| Formula | Symmetry | Method | Density [g/cm³] | Energy above competing phases [meV/atom] | Cohesive energy [eV/atom] | States at Fermi level [per eV per atom] |
|---|---|---|---|---|---|---|
| NbHfGe | P63/mmc | r²SCAN | 10.71 | 246 | 6.01 | 0.66 |